Simulation summary

[r²SCAN+rVV10] Gd-doped monoclinic ZrO2 (P21/c) with Gd on 12.5% of cation sites and charge-compensating vacancies on 3.12% of O sites, in-plane lattice fixed to the polar phase's (001) plane at -2% biaxial strain, most stable orientation of this phase, one Zr28Gd4O62 special quasirandom structure (remark: not checked against measurements): smallest of the three pseudocubic lattice parameters = 5.008 Å, intermediate pseudo-cubic cell parameter = 5.187 Å, length of the longest pseudocubic cell edge = 5.416 Å